Calculated properties

At the PBEsol level, AlSbFe$_2$O$_6$ (R3) shows a net magnetic moment μ of 0.00 μB/atom.
According to LDA, YSiGeNbS8 (I-4m2) has a B$_0$ of 89 GPa.
According to PBE+D3, high quartz (silica) (-0.5% uniaxial strain along [0001]) has an electron effective mass m* of 0.53 m0. Experimentally, SiO2 (amorphous) has an electron mass of 0.5 m_e (film, tunnelling effective mass, thermally grown thin oxide, Fowler-Nordheim tunnelling).
At the PBEsol level, Hf$_2$ZrNbO$_8$ (hafnium zirconium niobium oxide) (Amm2) shows a mean atomic volume of 10.8 Å³ per atom.
According to LDA, ordered Mg$_{0.4}$Zn$_{0.6}$O (Cm) (+1% uniaxial strain along [100]) has a calculated lowest direct band-gap energy E$_{dir}$ of 1.610 eV. In the lab, Mg0.4Zn0.6O (alloy, wurtzite, P63mc) shows an optical gap of 4.35 eV (film, 298 K, approximate, excitonic absorption edge, barrier layers, optical transmittance).
According to r2SCAN+D3(BJ), a free-standing 2D crystal of AlI$_3$ (aluminum iodide) has a VBM depth below vacuum of 6.48 eV.
At the rev-vdW-DF2 level, Ge$_2$SbAlTe$_5$ (P3m1) (P3m1 order with 30% unlike pairs) shows a mean atomic volume of 28.6 Å³ per atom.
At the PBEsol level, wurtzite BAs (P63mc) shows an elastic tensor component C$_{33}$ of 375.6 GPa and an elastic tensor component C$_{44}$ of 107.0 GPa.
According to B3LYP, MgAlSe$_2$I (P2/m) has a calculated lowest direct band-gap energy E$_{dir}$ of 2.704 eV.
At the optB88-vdW level, magnesite (MgCO3) (R-3c) (+2% biaxial strain in the (0001) plane) shows a softest optical mode frequency at q = 0 (negative if unstable) of 210.9 1/cm.
According to r²SCAN, Pb$_3$Co$_2$Ge$_4$O$_{14}$ (P1) has a largest on-site spin moment of 2.920 Bohr magnetons.
At the r²SCAN level, Cu$_2$Re$_2$PAs (P4mm) (on the lattice of Cu2Mn2PAs) shows a density of electronic states g(E) within roughly 0.2 eV on either side of the Fermi level of 0.454 states/eV per atom and a largest on-site spin moment of 0.865 Bohr magnetons.